YPd6Si4 in P-6m2 by DFT-r2SCAN => ΔE_f -0.8 eV per atom
triclinic Na2 O7 Pd3 in P-1 by DFT-r2SCAN => ΔE_f -0.9 eV per atom
orthorhombic Ca1 Cu1 Ga4 in Cmcm by DFT-r2SCAN => ΔE_f -0.3 eV per atom
monoclinic Ca2 In1 Rh2 in C2/c by DFT-r2SCAN => ΔE_f -0.6 eV per atom
tetragonal Hf1 Mg1 Mo1 O6 in P42nm by DFT-r2SCAN => ΔE_f -2.8 eV per atom
CaRu2 in Cmcm by DFT-r2SCAN => ΔE_f 0.1 eV per atom
orthorhombic Ba1 P1 Rb1 S4 in Pnma by r2SCAN+rVV10 => ΔE_f -1.4 eV per atom
orthorhombic Co1 Mn1 Rb2 S4 in Fddd by r2SCAN+rVV10 => ΔE_f -1.0 eV per atom
trigonal Cr4 Mo3 V2 in P-3m1 by DFT-r2SCAN => ΔE_f 0.1 eV per atom
Ca3Pt2Ga4 in C2/m by DFT-r2SCAN => ΔE_f -0.8 eV per atom
monoclinic Br2 F3 Tl5 in C2/m by r2SCAN+rVV10 => ΔE_f -1.5 eV per atom
Ra2GdAmO6 in Fm-3m by DFT-r2SCAN => ΔE_f -3.1 eV per atom
monoclinic Ni2 Te3 Zr1 in C2/m by DFT-r2SCAN => ΔE_f -0.6 eV per atom
cubic Cl6 Li1 Rb2 Yb1 in Fm-3m by r2SCAN+rVV10 => ΔE_f -2.4 eV per atom
Ba4AlSn3 in Pmm2 by DFT-r2SCAN => ΔE_f -0.7 eV per atom
Tl2ReI4Cl2 in C2/m by r2SCAN+rVV10 => ΔE_f -0.6 eV per atom